We ran r²SCAN+rVV10 on rescaled rev-vdW-DF2 geometries on sulfur incorporated at one Si lattice site 3.2 Å beneath the Mo3Si(110) surface (Si-terminated) (remark: the same calculation in rev-vdW-DF2 missed its lab check on pure metals) and found that its substitutional formation energy E_f (μ_S from gaseous H2S minus H2, μ_Si from bulk solid Si) is 2.45 eV.
When the reaction C2H5O* + H* → EtOH at a full inhibitor layer of ethanol (bound by EtOH + OH* → C2H5O* + H2O; 5.4 per nm²) on a-Al2O3 (7.2 OH/nm²) (1.11 nm² cell) is calculated with transition-state theory on r²SCAN+rVV10 (remark: this method missed its lab check on layers' densities and losses; one patch of a glass that a learned potential made; the loss may only thin the layer; the slab has a lower form), the base-10 logarithm of the per-site net rate in s⁻¹ at 150 °C, assuming no competing reactions is 7.3, the base-10 logarithm of the per-site net rate in s⁻¹ at 250 °C, assuming no competing reactions is 9.1, the base-10 logarithm of the per-site net rate in s⁻¹ at 350 °C, assuming no competing reactions is 10.3 and the base-10 logarithm of the per-site net rate in s⁻¹ at 450 °C, assuming no competing reactions is 11.0.
We ran r²SCAN+rVV10 on atomic H adsorbed on bare monoclinic WO3(001) (coverage 0.92 per nm²) (remark: the gap nearly closes, so it's sensitive to the cell and method) and found that its slab deformation energy is 1.12 eV, its interaction energy of the deformed adsorbate and surface is -3.94 eV, its adsorption energy contribution from nonlocal vdW correlation is -0.04 eV, its ΔZPE of adsorption is 0.32 eV and its top harmonic vibrational wavenumber of the adsorbate is 3387 cm⁻¹.
When N(CH3)4⁺-assisted Si–O cleavage by aqueous OH⁻ in the SiF3-OSi(OH)3 model of SiO2 (3 further explicit waters, etchant at 1 mol/L, its parts already together, associative path) is calculated with r²SCAN-D4/SMD//B3LYP-D4 (remark: this method missed its lab check), the free energy of the pre-reaction complex with respect to the isolated reactants at 25 °C is -38.8 kJ mol⁻¹, the ΔG at 25 °C from the separated reactants to the first transition state (Si–O bond formation with hydrogen transfer) is -31.0 kJ mol⁻¹, the G_rel of the 1st intermediate (adduct, T = 25 °C, referenced to separated reactants) is -92.2 kJ mol⁻¹, the G(TS2) − ΣG(isolated reactants) for the Si–O bond-forming step at 25 °C is -52.6 kJ mol⁻¹, the relative free energy at 25 °C of the adduct formed as the second intermediate, with the sum of the isolated reactants set to zero is -61.1 kJ mol⁻¹ and the G_rel of the 3rd TS (3 H transfers, T = 25 °C, separated reactants as reference) is -34.1 kJ mol⁻¹.
When an In atom (neighbours O at 2.08, 2.12, 2.12, 2.18 and 2.22 Å; nearest metal In at 3.21 Å; 4.5 Å from the defect) at an O vacancy (charge +1; the missing O was bonded to 3 In; nearest metals In at 2.1 Å, In at 2.1 Å, In at 2.5 Å, Zn at 2.9 Å and In at 3.3 Å) in In-Ga-Zn oxide (amorphous, 4:2:3 metal atomic ratio) is calculated with LAK on r²SCAN geometries (remark: not checked against measurements; a learned potential made the glass; it may ionize in a larger cell; the isotropic part lacks core polarization; this form is never the stable one in HSE06), the a_iso(¹¹⁵In) is 159 MHz, the principal value of A(¹¹⁵In) with the smallest magnitude is 158 MHz, the principal hyperfine parameter Aii of ¹¹⁵In (second largest in magnitude) is 159 MHz and the ¹¹⁵In hyperfine interaction along the principal axis of strongest coupling is 161 MHz.
We ran RPBE//rev-vdW-DF2 on the reaction Hf(NH)I* → Hf(NH)* + I* on Hf/N-terminated HfN(100) (remark: this method puts whole depositions too far uphill; the program warned about an electronic state) and found that its reaction energy relative to isolated adsorbed species, without coadsorbate interactions is 0.64 eV.
When a silicon substitutional on aluminum (SiAl) in zinc-blende AlAs (in its lowest form at each charge) is calculated with DD-r²SCAN (remark: not checked against measurements), the elastic dipole P at charge +1, Fermi level at the valence band maximum, with Pij = P δij (positive for expansion of the host) is -2.1 eV.
We ran DFT-r2SCAN on an O atom (bonded to 3 Ga; 3.00 Å from the defect) at an O vacancy holding one H (charge -1; as H on metal; the missing O was bonded to 3 In; nearest metals In at 1.6 Å, In at 2.1 Å, In at 2.2 Å, Ga at 2.9 Å and Ga at 3.5 Å) in a-InGaZnO4 model prepared by cooling at 3 K/ps (remark: such values missed their lab check; a learned potential made the glass; metals trap two of the electrons, and in HSE06 such forms are almost never as stable as charge +1) and found that its ¹⁷O QCC (C_Q) is 5.17 MHz and its EFG tensor asymmetry is 0.57.
When a cluster of 3 Cu atoms on the bare monoclinic ZrO2(-111) surface (lowest form found, unreacted with the surface) is calculated with rev-vdW-DF2 (remark: the same calculation in r2SCAN+rVV10 missed its lab check), the energy per atom to break the cluster up completely into isolated adatoms on the surface is 0.88 eV, the detachment energy of one atom to an isolated adatom is 0.84 eV, the E/atom above the bulk metal is 1.47 eV and the cluster binding energy per atom with respect to atoms in vacuum (> 0 if bound) is 2.13 eV.
When the reaction F* + H* → HF(g) (recombinative desorption) at an atom of a step's edge and a top atom bonded to it (C-F and Si-H) on otherwise H-terminated 4H-SiC(0001) with bilayer steps (2.62 nm² cell) is calculated with transition-state theory on ωB97M-V//r²SCAN+rVV10 (remark: r2SCAN+rVV10 missed its lab check on barriers), the base-10 logarithm of the barrier-crossing rate constant in s⁻¹ at 1100 °C is 1.1, the base-10 logarithm of the barrier-crossing rate constant in s⁻¹ at 1350 °C is 3.1 and the base-10 logarithm of the barrier-crossing rate constant in s⁻¹ at 1600 °C is 4.6.
We ran ωB97M-V//ωB97X-D3(BJ) on gaseous RhF4⁻ (anion of: rhodium tetrafluoride) and found that its spin degeneracy of the electronic ground state is 3.
We ran DFT-HSE06 on a boron-on-nitrogen antisite defect (BN) in BN in #216 (in its lowest form at each charge) (remark: not checked against measurements) and found that its E_f(strained) − E_f(unstrained) for q = -1 at EF = E_VBM, hydrostatic ΔV/V0 = -1.5% is 181 meV, its E_f(strained) − E_f(unstrained) for q = -1 at EF = E_VBM, hydrostatic ΔV/V0 = +1.5% is -180 meV, its change in defect formation energy at -2% biaxial strain in the (001) plane, most favorable orientation, charge state -1, Fermi level at the VBM is 149 meV, its change in defect formation energy at +2% biaxial strain in the (001) plane, most favorable orientation, charge state -1, Fermi level at the VBM is -674 meV and its formation enthalpy change of the defect in charge state -1 with uniaxial loading along [110] to +1% strain, preferred orientation, Fermi energy at the valence-band edge is -166 meV.
We ran LAK on r²SCAN geometries on an O atom (bonded to 1 In and 2 Ga; 1.68 Å from the defect) at interstitial H (charge +1; as a hydroxyl; nearest metals In at 2.6 Å, In at 2.6 Å, In at 2.7 Å, Ga at 2.8 Å and Ga at 2.9 Å) in amorphous In-Ga-Zn oxide (In:Ga:Zn = 3:1:2) (remark: such values missed their lab check; a learned potential made the glass; the sign means little, as η is near 1) and found that its ¹⁷O QCC (C_Q) is 3.54 MHz.
We ran r²SCAN+rVV10 on the reaction C-H* + RuO4 → C-(RuO4·H)* at a full inhibitor layer of 1,3-dimethylimidazol-2-ylidene (bound by IMe + H* → C5H9N2*; 0.7 per nm²) on methyl-functionalized amorphous SiO2 (model of SiOCH) with 2.8 Si-CH3/nm² and 1.4 OH/nm² (1.45 nm² cell) (remark: an unconfirmed saddle; one patch of a glass that a learned potential made; the slab may have a lower form) and found that its Bader charge on the reacting C atom in the transition state is -0.79 e and its Bader charge on the reacting H atom in the transition state is 0.42 e.
We ran r²SCAN+rVV10 on wurtzite-type AlN with lutetium substituted on 8.33% of the cation sites ((0001) film at -2% biaxial strain, one quasi-random Al44Lu4N48 cell) (remark: not checked against measurements) and found that its unit-cell edge length a is 3.093 Å and its c-axis lattice parameter is 5.078 Å.
When the gas-phase dissociation ScCl2Br → ScCl2 + Br is calculated with ωB97M-V//ωB97X-D3(BJ) (remark: not checked against measurements; unsure, as CCSD(T) disagrees), the ΔE_diss(0 K) is 4.34 eV.